An In dopant on a Sn site (InSn) (12-fold site) in Y2Sn3Sb [I4_1/amd, tetragonal] (1 out of 12) was studied in GGA-PBEsol, where its substitution energy equals 0.46 eV.

PtAuAg2(11-20) surface [P-6m2, hexagonal] (slab thickness = 4.2 Å) was studied in LDA (remark: doubtful), where its density of states within about 0.2 eV of the Fermi level equals 0.607 states/eV per atom.